DFT results

Cr<sub>4</sub>CuGaTe<sub>8</sub> in F-43m; Boltzmann equation in r²SCAN (remark: without scattering by electrons or spins; metallic, and in good metals electrons carry most of the heat; the lattice part leaves out scattering by electrons, so may be too high); max-to-min anisotropy ratio of the phonon thermal conductivity at room temperature from r²SCAN BTE calculations: 1.00; minimum principal component of κ<sub>ph</sub>(300 K) from the BTE at the r²SCAN level: 8.22 W/mK; κ<sub>l</sub>,avg at room temperature (r²SCAN): 8.2 W/mK
CdIn<sub>4</sub>P<sub>4</sub>Se in R3m; HSE06; net magnetic moment μ: 0.00 μ_B/atom